HSE06 hybrid DFT predicts that rock-salt radium oxide (remark: or more) has a smallest HSE06 direct gap between the first and second conduction bands near the band edge of 3 eV.